Calculated properties

Crystal	Case	Theory	Remark	Result
wurtzite Al$_{0.67}$Sc$_{0.33}$N(0001) thin-film capacitor with its top and bottom Pt(111) electrodes shorted together	8 cation planes thick, ordered alloy with zigzag chains of the rarer cation, fcc Pt strained to fit the film, single domain, with 1/3 O added for each outermost cation at its top interface	r2SCAN+rVV10	not checked against measurements; an interface reacted	change in mean electron barrier of both interfaces on polarization reversal (P$_{up}$ − P$_{down}$) -0.58 eV; energy of the up-polarized state relative to the down-polarized state -0.09 J m⁻²; top-electrode voltage needed to cancel the built-in energy bias between the two polarities, to first order 0.04 V
a shorted capacitor of polar (Pca21) Hf0.5Zr0.5O2 (111) between Ir(111) electrodes	6 cation planes thick, ordered alloy, fcc Ir strained to fit the film, abrupt single-domain model, polarization counted from cubic fluorite, with 1/2 F added for each outermost cation at its top interface	TASK on r2SCAN+rVV10 geometries	not checked against measurements	change in mean electron barrier of both interfaces on polarization reversal (P$_{up}$ − P$_{down}$) 0.03 eV
a shorted capacitor of polar (Pca21) ZrO2 (001) on Ti-ended TiN(111) and under Mo(110)	8 cation planes thick, rock-salt TiN and bcc Mo strained to fit the film, abrupt single-domain model, polarization counted from cubic fluorite	PBEsol on r2SCAN+rVV10 geometries	not checked against measurements; a band edge is near the Fermi level in r2SCAN+rVV10, so carriers may spill into the film; electrons in the film probably pin an interface's barrier	change in mean electron barrier of both interfaces on polarization reversal (P$_{up}$ − P$_{down}$) 0.34 eV
shorted metal-ferroelectric-metal structure of Pca2_1 Hf$_{0.5}$Zr$_{0.5}$O$_2$(001) with Ti-terminated TiN(111) as top and bottom electrodes	8 cation planes thick, ordered alloy, rock-salt TiN strained to fit the film, abrupt single-domain model, polarization counted from cubic fluorite, with Sc in place of all the outermost cations and 1/2 O removed for each outermost cation at its top interface	r2SCAN+rVV10	not checked against measurements; electrons in the film probably pin an interface's barrier	change in mean electron barrier of both interfaces on polarization reversal (P$_{up}$ − P$_{down}$) -0.58 eV
a shorted capacitor of polar (Pca21) Hf0.5Zr0.5O2 (001) on Ti-ended TiN(111) and under Nb-ended NbN(111)	8 cation planes thick, ordered alloy, rock-salt TiN and rock-salt NbN strained to fit the film, abrupt single-domain model, polarization counted from cubic fluorite	TASK on r2SCAN+rVV10 geometries	not checked against measurements; an electrode reconstructed; electrons in the film probably pin an interface's barrier	change in mean electron barrier of both interfaces on polarization reversal (P$_{up}$ − P$_{down}$) -0.15 eV
zero-bias MIM junction of FE ZrO$_2$(001) (Pca2_1) with Mo(110) on both sides	8 cation planes thick, bcc Mo strained to fit the film, abrupt single-domain model, polarization counted from cubic fluorite, with 1/2 F added for each outermost cation at its top interface	RPBE on r2SCAN+rVV10 geometries	not checked against measurements	change in mean electron barrier of both interfaces on polarization reversal (P$_{up}$ − P$_{down}$) 0.04 eV; energy of the up-polarized state relative to the down-polarized state -0.18 J m⁻²
a shorted capacitor of wurtzite Al0.67Sc0.33N (0001) between Ti-ended TiN(111) electrodes	8 cation planes thick, ordered alloy with zigzag chains of the rarer cation, rock-salt TiN strained to fit the film, abrupt single-domain model, with Mo in place of the metal of the electrode's first plane at its top interface	PBEsol on r2SCAN+rVV10 geometries	not checked against measurements; the electrode is strained by up to 5.6%; an electrode reconstructed	change in mean electron barrier of both interfaces on polarization reversal (P$_{up}$ − P$_{down}$) -0.09 eV; energy of the up-polarized state relative to the down-polarized state -0.53 J m⁻²
shorted metal-ferroelectric-metal structure of Pca2_1 HfO$_2$(001) with Ti-terminated TiN(111) as top and bottom electrodes	8 cation planes thick, rock-salt TiN strained to fit the film, abrupt single-domain model, polarization counted from cubic fluorite, with 1/2 O removed and 1/2 N added for each outermost cation at its top interface	PBEsol on r2SCAN+rVV10 geometries	not checked against measurements; a band edge is near the Fermi level in r2SCAN+rVV10, so carriers may spill into the film; electrons in the film probably pin an interface's barrier	change in mean electron barrier of both interfaces on polarization reversal (P$_{up}$ − P$_{down}$) -0.67 eV
shorted metal-ferroelectric-metal structure of Pca2_1 Hf$_{0.5}$Zr$_{0.5}$O$_2$(001) with O-terminated RuO$_2$(100) as top and bottom electrodes	8 cation planes thick, ordered alloy, rutile RuO2 strained to fit the film, abrupt single-domain model, polarization counted from cubic fluorite, with 1/2 O added for each outermost cation at its top interface	TASK on r2SCAN+rVV10 geometries	not checked against measurements; sensitive to spin	change in mean electron barrier of both interfaces on polarization reversal (P$_{up}$ − P$_{down}$) 0.77 eV
shorted BaTiO$_3$-based FeCAP (P4mm phase, (001) orientation) with Pt(001) electrodes	17 cation planes thick, ending in BaO, fcc Pt strained to fit the film, abrupt single-domain model, with Pb in place of all the outermost cations at its top interface	RPBE on r2SCAN+rVV10 geometries	not checked against measurements	change in mean electron barrier of both interfaces on polarization reversal (P$_{up}$ − P$_{down}$) -0.34 eV; energy of the up-polarized state relative to the down-polarized state 0.55 J m⁻²
shorted PbZr$_{0.5}$Ti$_{0.5}$O$_3$-based FeCAP (P4mm phase, (001) orientation) with Pt(001) electrodes	16 cation planes thick, ending in (Zr,Ti)O2 below and PbO above, ordered alloy, fcc Pt strained to fit the film, abrupt single-domain model	PBEsol on r2SCAN+rVV10 geometries	not checked against measurements	change in mean electron barrier of both interfaces on polarization reversal (P$_{up}$ − P$_{down}$) -0.11 eV; energy of the up-polarized state relative to the down-polarized state -0.65 J m⁻²
a shorted capacitor of polar (Pca21) HfO2 (001) between Mo(110) electrodes	8 cation planes thick, bcc Mo strained to fit the film, abrupt single-domain model, polarization counted from cubic fluorite, with 1/2 O added for each outermost cation at its top interface	r2SCAN+rVV10	not checked against measurements	change in mean electron barrier of both interfaces on polarization reversal (P$_{up}$ − P$_{down}$) -0.33 eV; energy of the up-polarized state relative to the down-polarized state -0.01 J m⁻²; top-electrode voltage needed to cancel the built-in energy bias between the two polarities, to first order 0.01 V